- UNi3 [P-4m2]: r2SCAN (remark: the magnetic order is undecided) net moment 0.45 μB per atom
- Te20O41 [P1]: r2SCAN net moment 0.00 μB per atom
- Co2GaGeSb [P3m1]: r2SCAN net moment 0.00 μB per atom
- K4Pd(PO4)2 [C2/m]: HSE06 net moment 0.00 μB per atom
- Nb18O19 [P4/mmm]: r²SCANh net moment 0.01 μB per atom
- Ba3NiO4 [R-3]: r²SCAN+U+rVV10 net moment 0.00 μB per atom
- Ni3Cu7Ge2 [P-3m1]: r2SCAN net moment 0.00 μB per atom
- rutile-type ZrO2: r²SCAN+rVV10 net moment 0.00 μB per atom